Computed values

Crystal	Space group	Theory	Remark	Surface energy [J/m2]
orthorhombic Al8SiO14(011)	Pmc2_1	r2SCAN	may be polar	1.28